DFT results

formula, system, functional, remark, result
step NH3* + O* → NH2* + OH* on Ru(0001) with a preadsorbed O coverage of 5.9 nm⁻², 1.02 nm² cell, harmonic transition-state theory on optB88-vdW//rev-vdW-DF2, the same calculation in rev-vdW-DF2 missed its lab check on clean surfaces' barriers, "log10 of the forward rate constant in s⁻¹ (200 °C, per site at unit coverages) 0.2; log10 of the forward rate constant in s⁻¹ (300 °C, per site at unit coverages) 2.5; log10 of the forward rate constant in s⁻¹ (400 °C, per site at unit coverages) 4.1; log10 of the backward rate constant in s⁻¹ (300 °C, per site at unit coverages) 9.8"
c-[CCH(O)CCHCHCH]* → CCHCHCHCCHO* on Mo(111), -, harmonic transition-state theory on rev-vdW-DF2, this method missed its lab check on barriers, log10 of the forward rate constant in s⁻¹ (200 °C) 4.7; log10 of the forward rate constant in s⁻¹ (300 °C) 6.2; log10 of the forward rate constant in s⁻¹ (400 °C) 7.4; log10 of the backward rate constant in s⁻¹ (300 °C) 1.3
decomposition of SiCl2I* into SiCl2* and I* over the Mo/Si-terminated (110) facet of MoSi2 in its tetragonal phase, -, harmonic transition-state theory on rev-vdW-DF2, this method missed its lab check on barriers, "log10 of the forward rate constant in s⁻¹ (200 °C) 11.8; log10 of the forward rate constant in s⁻¹ (300 °C) 11.9; log10 of the forward rate constant in s⁻¹ (400 °C) 12.1; log10 of the backward rate constant in s⁻¹ (300 °C, per site at unit coverages) 12.7"
Al(CH3)2Cl* → Al(CH3)2* + Cl* on Al-precovered Al/Ni-terminated NiAl(110) (12.8 Al/nm²), 0.94 nm² cell, harmonic transition-state theory on optB88-vdW//rev-vdW-DF2, "the same calculation in rev-vdW-DF2 missed its lab check on clean surfaces' barriers; may be too fast, as any rise to the separated fragments isn't counted; further bonds break past the saddle", log10 of the forward rate constant in s⁻¹ (200 °C) 8.7; log10 of the forward rate constant in s⁻¹ (300 °C) 9.4; log10 of the forward rate constant in s⁻¹ (400 °C) 9.8; log10 of the reaction probability per collision from the gas (300 °C) 0.0
CH3NC(CH3)NCH* + O* → CH3NC(CH3)NC* + OH* on Ir(111), -, harmonic transition-state theory on rev-vdW-DF2, this method missed its lab check on barriers, "log10 of the forward rate constant in s⁻¹ (200 °C, per site at unit coverages) -1.2; log10 of the forward rate constant in s⁻¹ (300 °C, per site at unit coverages) 1.4; log10 of the forward rate constant in s⁻¹ (400 °C, per site at unit coverages) 3.2; log10 of the backward rate constant in s⁻¹ (300 °C, per site at unit coverages) 2.5"
reaction Ti(N(CH3)2)2Cl2* → Ti(N(CH3)2)2Cl* + Cl* on Si-terminated C54-TiSi2(111), -, harmonic transition-state theory on r2SCAN+rVV10//rev-vdW-DF2, the same calculation in rev-vdW-DF2 missed its lab check on barriers, "log10 of the forward rate constant in s⁻¹ (200 °C) 3.0; log10 of the forward rate constant in s⁻¹ (300 °C) 4.8; log10 of the forward rate constant in s⁻¹ (400 °C) 6.0; log10 of the backward rate constant in s⁻¹ (300 °C, per site at unit coverages) 8.5; log10 of the reaction probability per collision from the gas (300 °C) -1.2"
CH3CHCHC* → CH2CHCHC* + H* on Rh(111), -, harmonic transition-state theory on RPBE//rev-vdW-DF2, -, "log10 of the forward rate constant in s⁻¹ (200 °C) 7.5; log10 of the forward rate constant in s⁻¹ (300 °C) 8.4; log10 of the forward rate constant in s⁻¹ (400 °C) 9.0; log10 of the backward rate constant in s⁻¹ (300 °C, per site at unit coverages) 6.7"
the reaction Mo(N(CH3)2)2N* + H* → Mo(N(CH3)2)N* + HN(CH3)2* on Mo/N-terminated β-Mo2N(001), -, harmonic transition-state theory on r2SCAN+rVV10//rev-vdW-DF2, "the same calculation in rev-vdW-DF2 missed its lab check on barriers; the saddle is only one stage's, and another may be higher; DFT didn't follow the whole path", "log10 of the forward rate constant in s⁻¹ (200 °C, per site at unit coverages) -4.6; log10 of the forward rate constant in s⁻¹ (300 °C, per site at unit coverages) -1.5; log10 of the forward rate constant in s⁻¹ (400 °C, per site at unit coverages) 0.7; log10 of the backward rate constant in s⁻¹ (300 °C, per site at unit coverages) 5.7"